First-principles data

Na₃TeF [Pm-3m, cubic]
functional: PBEsol
volume: 20.3 Å³/atom

PbHgZnTe₃ [I4mm, tetragonal], at a pressure of 2 GPa
functional: r²SCAN
lattice constant a: 4.322 Å
lattice constant c: 17.98 Å
density: 8.464 g/cm³
mean distance to the nearest neighbour: 2.900 Å
shortest distance from Te to its first shell of neighbours: 2.753 Å
longest distance from Te to its first shell of neighbours: 3.197 Å

Co2Al3 [I4/mmm], at 1.5 GPa
functional: PBEsol
density of states within about 0.2 eV of the Fermi level: 0.461 states/eV per atom
spin polarisation near the Fermi level: -1.00 %
largest spin moment on one atom: 0.534 μB
magnetocrystalline anisotropy (positive for an easy axis): 0.009 meV/atom
magnetocrystalline anisotropy per volume (positive for an easy axis): 0.124 MJ/m³
orbital moment of the most magnetic element: 0.024 μB

LaAu₃O₄ [Pm-3n, cubic]
functional: AM05
volume: 14.4 Å³/atom

PbGeBr₄ [C2, monoclinic]
functional: rVV10
calculated band gap: 2.17 eV

In2Ga3As3Sb2 [R3m]
functional: PET-OMAD-S (machine-learned potential)
bulk modulus: 51 GPa

Ag₉Al₅Ga [R3, rhombohedral]
functional: PBEsol
remark: doubtful
density of states within about 0.4 eV of the Fermi level: 0.266 states/eV per atom

Ta₃MoN₂ [P-3m1, trigonal], P-3m1-ordered, unlike-pair fraction 12%
functional: PBEsol
volume: 12.9 Å³/atom

LaHI₂ [P6₃/mmc, hexagonal]
functional: vdW-DF
lowest optical phonon at the zone centre (negative if imaginary): 10.46 cm⁻¹

Mg₄Co₂NiZn [R-3m, rhombohedral]
functional: PBEsol
volume: 14.1 Å³/atom

YAuOS [Cmme, orthorhombic]
functional: PBEsol
volume: 17.1 Å³/atom

Nb₆Cr [C2/m, monoclinic], biaxially strained by +3% in the (010) plane
functional: PBEsol
volume: 17.1 Å³/atom

Zr₂MnCu [Immm, orthorhombic]
functional: MACE-MPA-0 (machine-learned potential)
bulk modulus: 99 GPa

In₆GaP₇ [R3, rhombohedral]
functional: SevenNet-l3i5+D3(BJ) (machine-learned potential)
bulk modulus: 62 GPa

indium monoantimonide (InSb) [Cmcm, orthorhombic], +4.5% shear deformation between [010] and [100]
functional: r²SCAN
remark: doubtful
energy relative to the unstrained cell: 4.447 meV/atom

DyCuPb [P6₃mc, hexagonal]
functional: PET-OMat-S (machine-learned potential)
volume: 22.6 Å³/atom

GdAu₂Mg [Fm-3m, cubic]
functional: r²SCAN
elastic Debye temperature: 99.27 K

Cd2Sn2STe3 [P4mm]
functional: PET-OMat-S (machine-learned potential)
formation energy: -0.31 eV/atom

BeCdSnPbP₄ [I-4, tetragonal]
functional: HSE06
calculated band gap: 0.75 eV

ordered Zn₀.₅Cd₀.₅Se₀.₅Te₀.₅ [P3m1, trigonal]
functional: PBEsol
lowest optical phonon at the zone centre (negative if imaginary): 38.34 cm⁻¹

CClAs [I4mm, tetragonal]
functional: MACE-MPA-0+D3(BJ) (machine-learned potential)
formation energy: 0.91 eV/atom

FeRhIr₄ [Amm2, orthorhombic]
functional: mBEEF
magnetic moment: 0.53 μB/atom

PbCoS₂ [P4/nmm, tetragonal]
functional: PET-OMat-S (machine-learned potential)
lowest optical phonon at the zone centre (negative if imaginary): -48.63 cm⁻¹

NbMoRu₂Co₂ [Cm, monoclinic]
functional: r²SCAN
density of states within about 0.4 eV of the Fermi level: 1.016 states/eV per atom

cubic potassium metaniobate, +2% [001] uniaxial strain
functional: DD-PBE0
calculated smallest direct gap: 3.358 eV
median energy of the optical transitions: 6.339 eV

Au₅Pd [P4/mmm, tetragonal]
functional: r2SCAN+rVV10
formation energy: -0.05 eV/atom

monochlorogermane (GeH₃Cl) [Cmc2₁, orthorhombic], at a pressure of 1 GPa
functional: r2SCAN+D3(BJ)-ATM
volume: 14.6 Å³/atom

CaSiSeO6 [P312]
functional: HSE06
formation energy: -2.02 eV/atom

LiLa₂FeO₆ [R-3, rhombohedral]
functional: HISS
remark: not the ground state
calculated band gap: 3.00 eV

ordered Rb₀.₅K₀.₅GeH₃ [Pm, monoclinic]
functional: r²SCAN
calculated band gap: 2.69 eV

C₁₀H₆Cl₂N₂O₄ [P-1, triclinic]
functional: HSE06+D3
calculated smallest direct gap: 2.376 eV

Hf₃Ta₂WN₆ [P3m1, trigonal]
functional: r²SCAN
density: 14.73 g/cm³
mean distance to the nearest neighbour: 2.198 Å
lattice constant a: 3.006 Å
lattice constant c: 16.79 Å
mean distance from the W site to its 6 nearest neighbours: 2.168 Å